Simulation summary

[r²SCAN] Ga3 Pt1 Ru2 (space group P4/mmm): a-axis lattice constant = 3.046 Å, c-axis lattice parameter = 8.953 Å
[r²SCAN] chalcopyrite CuInSe2, Li_In, 1/10 substitution: a-axis lattice constant = 5.773 Å, c-axis lattice parameter = 11.64 Å, mean distance between the dopant and its 4 nearest neighbours = 2.522 Å, relative variation of the volume per atom = -1.256 %
[HSE] Mg1 O2 (space group Pa-3), Be_O, x_Be = 6.25%: a-axis lattice constant = 4.907 Å, mean dopant–nearest-neighbour distance = 1.373 Å, relative variation of the volume per atom = 4.577 %
[GGA-PBEsol] In2PSb (space group P-1), Te substituting for P (6-fold site), 1 in 9: a-axis lattice constant = 4.051 Å, b lattice parameter = 7.653 Å, c-axis lattice parameter = 10.44 Å, mean distance between the dopant and its 6 nearest neighbours = 3.033 Å, relative variation of the volume per atom = 1.455 %
[r²SCAN] ζ′-Au5Sn, Bi_Sn, 1/4 substitution (remark: doubtful: the k-mesh, or the interpolation on it, may be too coarse): a-axis lattice constant = 5.190 Å, c-axis lattice parameter = 14.40 Å
[r²SCAN] N12 P6 Se1 Zn4 (space group I-43m), C_N, 1/24 substitution: a-axis lattice constant = 8.244 Å, mean distance between the dopant and its 2 nearest neighbours = 1.732 Å, relative variation of the volume per atom = 0.664 %
[r²SCAN] Ba3 Pd2 Zn4 (space group C2/m), Ni_Zn (next to 1 Pd and 2 Zn), 1/12 substitution: a-axis lattice constant = 12.12 Å, b lattice parameter = 4.454 Å, c-axis lattice parameter = 9.068 Å, mean distance between the dopant and its 3 nearest neighbours = 2.473 Å, relative variation of the volume per atom = -1.375 %
[r²SCAN] B11 TiAu, Na_Ti, x_Na = 5%: a-axis lattice constant = 3.352 Å, c-axis lattice parameter = 6.047 Å, mean distance between the dopant and its 14 nearest neighbours = 3.037 Å, relative variation of the volume per atom = 0.917 %
[GGA-PBEsol] Ge1 Li1 Se2 (space group P-1), Bi_Ge (site 3 of 3), 1/6 substitution: a-axis lattice constant = 6.675 Å, b lattice parameter = 8.984 Å, c-axis lattice parameter = 10.72 Å, mean distance between the dopant and its 4 nearest neighbours = 2.742 Å, relative variation of the volume per atom = 5.894 %
[r²SCAN] Al2 Ga3 In1 N6 (space group Pmm2), O_N (site 4 of 4), x_O = 8.33%: a-axis lattice constant = 3.211 Å, b lattice parameter = 9.710 Å, c-axis lattice parameter = 4.547 Å, mean distance between the dopant and its 4 nearest neighbours = 2.012 Å, relative variation of the volume per atom = 1.353 %
[GGA-PBEsol] Fe3Pt (space group P63/mmc): a-axis lattice constant = 5.181 Å, c-axis lattice parameter = 8.517 Å, crystal density = 12.16 g/cm^3, mean distance to the closest neighbouring atom = 2.566 Å, separation of the closest pair of atoms = 2.525 Å
[r²SCAN] Zr6FeAs2 (space group P31m), Ge substituting for As, 1 in 6: a-axis lattice constant = 7.519 Å, c-axis lattice parameter = 3.564 Å, mean distance between the dopant and its 9 nearest neighbours = 2.891 Å, relative variation of the volume per atom = 0.202 %
[r2SCAN+rVV10] orthorhombic CuGeO3, Pt_Cu, 1/6 substitution (remark: not the ground state): a-axis lattice constant = 8.148 Å, b lattice parameter = 2.964 Å, c-axis lattice parameter = 4.966 Å, mean distance between the dopant and its 4 nearest neighbours = 2.021 Å, relative variation of the volume per atom = 2.804 %
[GGA-PBEsol] Sc2V2GeSi (space group P4mm): a-axis lattice constant = 3.707 Å, c-axis lattice parameter = 7.136 Å
[r²SCAN] 211 MAX phase V2AlC, Ta_V, 1/16 substitution: a-axis lattice constant = 2.898 Å, c-axis lattice parameter = 13.18 Å, mean distance between the dopant and its 3 nearest neighbours = 2.112 Å, relative variation of the volume per atom = 1.524 %
[r²SCAN] Cu1 Ga1 Ir1 Pd1 (space group F-43m), Cd_Ga, 1/8 substitution: a-axis lattice constant = 6.021 Å, mean distance between the dopant and its 8 nearest neighbours = 2.697 Å, relative variation of the volume per atom = 1.353 %